First-principles data

* K2PtS2 (space group Immm), +3% biaxial strain in the (010) plane, other dimensions held: DFT (r2SCAN) static dielectric constant 9.6
* Tl3VSe4 (thallium vanadium selenide) (space group I-43m): DFT (r2SCAN) static dielectric constant 21.6
* Ba6S5Te (space group C2/m), +6.75% shear deformation between [001] and [010]: DFT-PBEsol static dielectric constant 17.2
* ilmenite CdSnO3 (space group R-3), -1.2% biaxial strain in the (10-10) plane: DFT-PBEsol (remark: doubtful) static dielectric constant 12.5